DFT results

formula, symmetry, case, functional, remark, theoretical band gap [eV]
α-NaFeO2-type SrHfN2, -, -, GW (G0W0 from r2SCAN), -, 0.89
CaCu2, Imma, -, DFT-PBEsol, -, 0.00
CaRuO4, I41/a, +1% biaxial strain in the (001) plane, vdW-DF-cx, doubtful: the gap is so narrow that the bands may be crossed or inverted, 0.04
Hf2NbTiN2, Amm2, -, DFT-HSE06, -, 0.00
ScPtGa, P63/mmc, on the lattice of TiPtGa, HISS+SOC, -, 0.00
NbOsSb, F-43m, -, DFT-HSE06, -, 0.96
ordered Rb0.5K0.5NaSe, P4mm, -, PBEsol+SOC, -, 1.79
In2B2P3As, R3m, -, HISS, -, 0.36
CoCu8, I4/mmm, -, PBEsol+DMFT, -, 0.00
ordered Zr2BSn0.5Ge0.5, P-6m2, -, HSEsol, -, 0.00
Cd4Sn2SeTe5, P3m1, on the lattice of Pb4Sn2SeTe5, DFT-HSE06, -, 0.42
Sc4As3S, Cmmm, "+2% biaxial strain in the (001) plane, other dimensions held", DFT-HSE06, -, 0.00